free-standing (111) slab of polar orthorhombic (Pca21) ZrO2 with 8 cation layers, polar axis c, in-plane lattice relaxed, with areas as cut, bare / r²SCAN+rVV10 (remark: not checked against measurements) / mean bond length in cation layer 7 (counted from the polarization's positive face) 2.136 Å / mean bond length in cation layer 8 (counted from the polarization's positive face) 2.119 Å